Compound & Space group & Method & Effective mass of electrons [m0] \\
\hline
tetragonal ordered Ba0.5Sr0.5ZrO3 & P4/mmm & DFT (PBEsol) & 0.48 \\